Formula & Symmetry & Functional & Remark & Formation energy per atom [eV per atom] \\
\hline
Cu2ZnTiS2Se2 & Fmm2 & HSE06 & - & -0.82 \\
YAl$_{12}$ & Fm$\bar{3}$m & r2SCAN & - & 0.33 \\
IrMoO$_{5}$ & Pmma & r2SCAN & - & -1.43 \\
C7H7NO2S4 & P21/c & rMS-RPBEl & doubtful: it includes the strain energy of another functional's geometry & -0.10 \\